First-principles data

Si(100)-(2×1), with one OH and one H on each dimer, and every OH on the same side of the row, HfCl4 adsorbed, 1.18 nm² cell / transition-state theory on rev-vdW-DF2//r2SCAN+rVV10 (remark: not checked against measurements) / Arrhenius activation energy of molecular desorption (250 °C): 0.94 eV / log10 of the rate constant of molecular desorption in s⁻¹ (150 °C): 6.4 / log10 of the rate constant of molecular desorption in s⁻¹ (250 °C): 8.5 / log10 of the rate constant of molecular desorption in s⁻¹ (350 °C): 10.0 / log10 of the rate constant of molecular desorption in s⁻¹ (450 °C): 11.0
ordered Hf₀.₅Zr₀.₅O₂ (Pc), Co dopant on a Hf site, ordered alloy, ground-state structure in each charge state / r²SCAN (remark: the supercell may bias an open shell's anisotropy; not checked against measurements) / lowest principal value of the elastic dipole (positive if it expands the crystal) (charge -3, Fermi level at the valence band top): 0.9 eV / middle principal value of the elastic dipole (positive if it expands the crystal) (charge -3, Fermi level at the valence band top): 9.2 eV / highest principal value of the elastic dipole (positive if it expands the crystal) (charge -3, Fermi level at the valence band top): 13.4 eV
Cl solute at the Σ5(001) twist GB in bcc Mo, interstitial dopant, areal concentration 2.01×10¹⁸ m⁻² / LAK + Landauer transport (remark: the same calculation in r2SCAN missed its lab check on pure metals' clean boundaries; may not be converged) / specific resistance added to the clean boundary's: 0.31 fΩ m² / specific resistance: 1.50 fΩ m² / mean electron reflection probability: 64.2 % / Landauer conductance per area: 0.4285 ×10¹⁵ S/m²
low-density amorphous InGaZnO₄ (5.53 g/cm³), In atom (bonded to 5 O at 2.08 to 2.14 Å), pristine, quenched model 2 / r²SCAN (remark: such values missed their lab check, which had only other elements; a learned potential made the glass) / quadrupole coupling C_Q of ¹¹⁵In: -209 MHz / field-gradient asymmetry η: 0.60